At the r2SCAN+rVV10 level, an initially adsorbate-free β-Si₃N₄(0001) surface in a rearranged configuration, at an adsorbed HF loading of 2.7/nm² (1.50 nm^2 surface supercell) (remark: a rebuilt layer, which a real surface needn't reach) shows a ⟨q_Bader⟩ before modification, surface Si sites taking up 1 added F of 3.06 e, a ⟨q_Bader⟩ after modification, surface Si coordinated by 1 added F of 3.24 e, a pre-modification average Si–N back-bond distance (bonds that remain unbroken) at surface Si sites that bind 1 added F of 1.725 Å and a mean interatomic distance along intact Si–N back bonds in the modified surface, for surface Si binding 1 added F of 1.742 Å.